{"formula": "AlN", "case": "Li_Al–Li_Al center, charge -1, spin 1/2, about C1 symmetry, nucleus: Al with 4 N at 1.85 to 1.95 Å, 1.95 Å from the atom with the most spin", "xc": "DD-PBE0 on HSE06 geometries", "remark": "the ground state is unsure", "aluminum-27 nuclear quadrupole coupling eQV_zz/h [MHz]": 11.5, "net spin within the atom's Voronoi cell [electrons]": 0.003}
{"formula": "theta-Al2O3", "case": "Mg_Al–Hf_Al center, charge -1, spin 1/2, on the Al site with 6 O at a mean 1.93 Å and the Al site with 6 O at a mean 1.93 Å, about C1 symmetry, nucleus: Al with 4 O at 1.75 to 1.80 Å, 3.01 Å from the atom with the most spin", "xc": "DFT-HSE06", "aluminum-27 nuclear quadrupole coupling eQV_zz/h [MHz]": -5.63, "η_EFG": 0.78, "net spin within the atom's Voronoi cell [electrons]": 0.093, "l = 0 projected spin population in the atom's PAW sphere [electrons]": 0.002, "p-projected spin magnetization within the atom's PAW sphere [electrons]": 0.010, "Nd↑ − Nd↓ in the atom's PAW sphere [electrons]": 0.011}